First-principles data

Formula & Symmetry & Case & Method & Remark & Result \\
\hline
GaIn$_{3}$As$_{4}$ & P$\bar{4}$m2 & (110) biaxial strain, ε = +1.5% & r2SCAN meta-GGA & - & strain energy per atom 3.179 meV atom⁻¹; direction-averaged in-plane stress σ$_{ip}$ (positive for tension) 1.171 GPa \\
cubic inverse perovskite SnBa$_{3}$N & - & - & vdW-DF2 & - & cell volume per atom 36.5 Å³ per atom \\
YLiCl$_{4}$ & C2/m & - & PET-MAD-S 1.6+D3(BJ) (machine-learned potential) & without LO-TO splitting & maximum zone-center phonon frequency (no LO-TO splitting) 311 cm^-1 \\
AuCoBa$_{2}$N & P4/mmm & at 3 GPa & r2SCAN meta-GGA & - & DOS near E$_{F}$ (about ±0.2 eV) 0.424 states/eV per atom \\
CuVN & P4/nmm & at 12 GPa & r²SCAN-L & - & DOS near E$_{F}$ (about ±0.2 eV) 0.538 states/eV per atom \\
AgLaCaSeTe$_{2}$ & Cmcm & - & HSE06 hybrid DFT & - & cell volume per atom 29.5 Å³ per atom \\
Li2ZnIn2Se4S & Cm & - & HSE06 hybrid DFT & - & calculated energy gap 2.48 eV \\
Hg$_{3}$ZnSe$_{4}$ & Cm & - & Stillinger-Weber (force field) & - & shear sound speed (polycrystalline) 1.661 km s⁻¹; θ$_{D}$ from the mean sound velocity 185.5 K \\
AlZn$_{3}$Ni$_{4}$ & I4/mmm & at 5 GPa & r2SCAN meta-GGA & - & lattice parameter a 3.756 Å; unit-cell parameter c 12.81 Å; volumetric mass density 8.415 g/cm^3; average nearest-neighbor distance 2.462 Å; minimum distance from Al to its nearest neighbors 2.458 Å; maximum distance from Al to its first-shell neighbors 2.656 Å \\
CdLa$_{2}$Si$_{2}$ & Immm & - & PET-OMAD-S (machine-learned potential) & - & VRH shear modulus G 36.28 GPa; E$_{VRH}$ 92.26 GPa; Poisson's ratio (Voigt–Reuss–Hill average) 0.272; polycrystalline longitudinal sound velocity 4.294 km s⁻¹; shear sound speed (polycrystalline) 2.405 km s⁻¹; θ$_{D}$ from the mean sound velocity 277.7 K \\
titanium monoarsenide & P$\bar{6}$m2 & - & LAK & - & DOS near E$_{F}$ (about ±0.2 eV) 0.294 states/eV per atom; ⟨v$_{F}$⟩ 3.474 10⁵ m/s; degree of spin polarisation around E$_{F}$ 17.05 %; largest local spin magnetic moment μ$_{spin}$ 0.675 Bohr magnetons \\
Mn$_{2}$MoSi & Fm$\bar{3}$m & - & DFT (PBEsol) & - & ΔE$_{f}$ -0.36 eV per atom \\